1. cubic tantalum (Pm-3n, no. 223): vdW-DF-cx density of states within about 0.4 eV of the Fermi level 1.098 states/eV per atom
2. tetragonal In5Ti2 (P4/mbm, no. 127), substitutional mercury impurity at the indium site (Hg_In) (site 1 of 2), 1 out of 20: r2SCAN-L density of states within about 0.4 eV of the Fermi level 0.703 states/eV per atom
3. LaHf2Ir2 (I4/mmm), Pt substituting for Ir, 25% Pt: r2SCAN density of states within about 0.4 eV of the Fermi level 0.740 states/eV per atom
4. hexagonal CoTa (P6_3/mmc, no. 194): PBEsol+SOC density of states within about 0.4 eV of the Fermi level 1.176 states/eV per atom
5. monoclinic V2Nb2C3 (C2/m, no. 12), substitutional chromium impurity at the vanadium site (Cr_V), Cr doping level: 25%: HSE06 density of states within about 0.4 eV of the Fermi level 0.322 states/eV per atom
6. NbSe4 (C2/c), Bi substituting for Nb, 1 in 6: MVS density of states within about 0.4 eV of the Fermi level 0.227 states/eV per atom
7. Zr4GaAl (P4/mcc): SCAN+rVV10 density of states within about 0.4 eV of the Fermi level 1.091 states/eV per atom
8. Mg6LaCu2 (P4/mmm), Mn substituting for Cu, 25% Mn: LDA (remark: doubtful: the k-mesh, or the interpolation on it, may be too coarse) density of states within about 0.4 eV of the Fermi level 0.612 states/eV per atom, spin polarisation near the Fermi level -12.95 %
9. trigonal VWTa2S8 (P3m1, no. 156): HSE06+D3(BJ) (remark: doubtful: the cells may be in different spin or electronic states, so their differences needn't come from the stated change) density of states within about 0.4 eV of the Fermi level 0.290 states/eV per atom, spin polarisation near the Fermi level 6.07 %
10. monoclinic V5Ti (C2/m, no. 12), substitutional scandium impurity at the titanium site (Sc_Ti), 1 out of 4: optB88-vdW density of states within about 0.4 eV of the Fermi level 1.574 states/eV per atom
11. rhombohedral NbBSe (R-3m, no. 166), neutral missing boron atom (v_B), cell size N_atoms = 24: SCAN+rVV10 density of states within about 0.4 eV of the Fermi level 0.283 states/eV per atom
12. Sr2Pt3AuGa4 (C222): PBEsol density of states within about 0.4 eV of the Fermi level 0.484 states/eV per atom
13. ZrIrNiAl (F-43m): PBEsol density of states within about 0.4 eV of the Fermi level 0.664 states/eV per atom
14. diamond cubic tin, substitutional molybdenum (Mo_Sn), 1 out of 32: PBEsol density of states within about 0.4 eV of the Fermi level 0.193 states/eV per atom, net spin moment of the cell 1.967 μB, largest spin moment on one atom 1.551 μB
15. tetragonal Ga4Cu3Sr2Ge (P-4m2, no. 115), substitutional silicon impurity at the gallium site (Si_Ga) (site 1 of 3), Si doping level: 12.5%: r2SCAN+SOC density of states within about 0.4 eV of the Fermi level 0.370 states/eV per atom
16. B1 yttrium monosulfide, substitutional tellurium impurity at the sulfur site (Te_S), 1 out of 16: PBEsol density of states within about 0.4 eV of the Fermi level 0.454 states/eV per atom
17. orthorhombic GaZn3Hf2 (Fmmm, no. 69), substitutional aluminum impurity at the zinc site (Al_Zn) (site 2 of 2), 1 out of 18: r2SCAN+SOC density of states within about 0.4 eV of the Fermi level 0.376 states/eV per atom
18. orthorhombic Ga3CuBa2Ge4 (C222, no. 21): r2SCAN+rVV10 density of states within about 0.4 eV of the Fermi level 0.279 states/eV per atom
19. Ti2Ru2NiAl (P3m1), neutral Ni-on-Al antisite, 36-atom cell: r2SCAN+rVV10 density of states within about 0.4 eV of the Fermi level 0.624 states/eV per atom
20. tetragonal SnPd5Y (P4/mmm, no. 123): r2SCAN density of states within about 0.4 eV of the Fermi level 0.200 states/eV per atom
21. NiAuTe4 (P2/m): HSE06 density of states within about 0.4 eV of the Fermi level 0.421 states/eV per atom
22. tetragonal CrNbC2 (P4/mmm, no. 123): r2SCAN density of states within about 0.4 eV of the Fermi level 0.283 states/eV per atom, spin polarisation near the Fermi level 33.98 %, largest spin moment on one atom 2.350 μB
23. rhombohedral SnLa8Sb3Te4 (R-3m, no. 166), neutral missing tellurium atom (v_Te) (site 1 of 2), cell size N_atoms = 32: r2SCAN density of states within about 0.4 eV of the Fermi level 0.492 states/eV per atom
24. tetragonal Y2Sb (I4/mmm, no. 139), substitutional bismuth impurity at the antimony site (Bi_Sb), 1 out of 10: LDA density of states within about 0.4 eV of the Fermi level 1.099 states/eV per atom